First-principles data

PET-OMat-S (machine-learned potential) predicts that cinnabar-type CdTe (P3221) has a ΔE relative to the B1 phase of -77.68 meV per atom.
r2SCAN meta-GGA predicts that zinc-blende PbSe (remark: doubtful: it includes the strain energy of another functional's geometry) has a ΔE relative to the B1 phase of 246.0 meV per atom.
DFT-LDA predicts that GeSe (F-43m) (remark: doubtful: it includes the strain energy of another functional's geometry) has a ΔE relative to the B1 phase of 364.0 meV per atom.
DFT (PBEsol) predicts that WC-type HfN (remark: doubtful: it includes the strain energy of another functional's geometry) has a ΔE relative to the B1 phase of 398.1 meV per atom.
PET-MAD-S 1.6 (machine-learned potential) gives VN (P6<sub>3</sub>/mmc) a ΔE relative to the B1 phase of -78.86 meV per atom.
PET-OMAD-S (machine-learned potential) predicts that NbC (P-6m2) has a ΔE relative to the B1 phase of 369.8 meV per atom.
PBE+D4 predicts that CsCl (P6<sub>3</sub>/mmc) (remark: doubtful: it includes the strain energy of another functional's geometry) has a ΔE relative to the B1 phase of 60.31 meV per atom.
DFT (PBE) predicts that YN (P-6m2) has a ΔE relative to the B1 phase of 472.1 meV per atom.